At the DD-r2SCAN level, the complex formed by interstitial H and Ga-site In in GaN (gallium nitride) (net spin 1 μB at charge 0 and 0 μB at charge -1, in a metastable form at charge 0) (remark: one charge is never the lowest (negative U); the pair isn't bound at some charges) shows a (0/1-) CTL above the VBM of 2.14 eV and a (0/1-) CTL below the CBM of 1.55 eV.
According to r2SCAN with HSE06 band edges, interstitial Mn in tetragonal PbTiO3 (space group P4mm) (in the growth that favours it most, with chemical potentials relative to the elements of -1.57 eV for Mn) (remark: a lower state may be missing; the defect may not keep this charge in a larger cell; not checked against measurements) has an E_form at the VBM (q = +4) of -2.95 eV.
According to r2SCAN+rVV10, a P-3m1 hexagonal La₂O₃ (0001) film, free-standing, 4 cation layers (indexed on a 3.9 × 3.9 × 6.1 Å cell, 2×2 cell, with 1 × (O replaced by 2 F) on each face per 53 Å² cell) (remark: not checked against measurements; it may have no barrier to the lower form; only metastable) has a surface stress σs parallel to the 7.86 Å side of the cell (+ tensile, − compressive) of 0.80 N/m, a diagonal component of the surface stress tensor perpendicular to the 7.86 Å lattice vector (tension taken as positive) of 0.70 N/m and an abs. shear surface stress (along the 7.86 Å cell axis) of 0.05 N/m.
At the RPBE ΔSCF on r2SCAN+rVV10 geometries level, an O atom (bonded to C and Si) of intact adsorbed (3-aminopropyl)triethoxysilane on bare Mo(110) (coverage 0.65 per nm²) (remark: not checked against measurements; the hole is probably overscreened in this small cell; a charge-transfer final state, so the main line may lie higher) shows a core-level O 1s binding-energy shift (relative to O bonded to C and Si in gaseous APTES, after adding the adsorbate-free surface's work function) of 0.18 eV.
At the r2SCAN level, V_O defect in the interface region of a-HfO₂ on a-SiO₂ (1.5 Å into the amorphous SiO2 from interface 1) (remark: one site in one model; one charge is only metastable; the carrier is trapped on other atoms nearby; the same calculation in HSE06 missed its lab check) shows a thermodynamic charge-state transition energy (-1/-2) measured from the valence band top of amorphous HfO₂ of 4.57 eV.
According to TASK, a Ga vacancy near the interface between Al₂SiO₅ and GaN(0001) (6.1 Å into the GaN from interface 1, the Ga face, (0001), of GaN against Al2SiO5, at a site bonded to 4 N) (remark: one site in one model; shallow levels aren't counted; the defect moves or rebonds away from this site) has a stable charge state q at EF = EV (GaN) of 3 e and a stable charge state at the CBM of GaN of -3 e.
According to r2SCAN+rVV10, the reaction OH* + NH3 → NH2* + H2O (surface group's replacement) on hydroxylated monoclinic HfO2(-111), with 2.3 terminal OH and 2.3 bridging OH per nm² (1.31 nm² cell) (remark: not checked against measurements) has an E(pre-reaction complex) − E(surface) − E(gas-phase reactant) of -1.49 eV, an energy of the separated products relative to the separated reactants of 0.76 eV, a reaction energy from separated reactants to separated products at the most favorable site found of 0.54 eV, an E(adsorbed products before desorption) − E(separated reactants) of -0.14 eV and a desorption energy of the gaseous byproduct of 0.90 eV.
At the B2GP-PLYP-D3(BJ)//ωB97X-D3(BJ) level, gaseous CrF5 (name: chromium pentafluoride) (remark: not checked against measurements; this method's vertical and adiabatic electronic energies are in an impossible order, so at least one is poor) shows a vertical ionization potential of 11.44 eV.
According to r2SCAN, interstitial Ar in cubic AuAl₂ (purple plague) (space group Fm3̄m, no. 225) (most stable site, Ar next to 8 Al and 6 Au) (remark: rough, from a coarse k-mesh) has a trace of the relaxation volume tensor of 21.5 Å^3.
At the rev-vdW-DF2 level, the band of the Si-H stretch of SiH3 bonded to Si (the higher in wavenumber of 2 such; 2 modes per cell) at the reacting site after the step Si2H6(g) → Si2H5* + H* (at the two atoms of one dimer (bare Si and bare Si)) on clean Si0.5Ge0.5(001)-2×1 (2.5 nm² cell) (remark: not checked against measurements; the product may have lower forms) shows an IR band intensity per simulation cell (electric field along the surface normal) of 49 km/mol.
According to TASK, orthorhombic Lu₂Ni₂In (space group Cmmm, no. 65) (with the a axis shorter than b) (remark: not checked against measurements) has an areal ballistic conductance for transport normal to the (111) plane of 0.684 ×10¹⁵ S/m² and a ballistic conductance per area, mean over all planes of 0.569 ×10¹⁵ S/m².
At the HSE06 on r2SCAN+rVV10 geometries level, wurtzite GaN with Zn on 16.7% of the cation sites and Ti on 16.7% of the cation sites ((0001) film at -2% biaxial strain, one quasi-random Ga32Zn8Ti8N48 cell, lowest unconstrained path found for polarization reversal in 48 formula units) shows a theoretical electronic band gap (at the transition state) of 2.34 eV.